Calculated properties

1. SrIn in Fdd2, r2SCAN-optimized geometry with lattice parameters c < a < b: DFT-HSE06 (remark: its Fermi surface is small, so slight doping could change this greatly) specific Sharvin conductance, (001) plane 0.0337 ×10¹⁵ S/m², specific Sharvin conductance, (100) plane 0.0557 ×10¹⁵ S/m², specific Sharvin conductance, (010) plane 0.0416 ×10¹⁵ S/m², specific Sharvin conductance, (110) plane 0.0542 ×10¹⁵ S/m², specific Sharvin conductance, (101) plane 0.0457 ×10¹⁵ S/m², specific Sharvin conductance, (011) plane 0.0349 ×10¹⁵ S/m²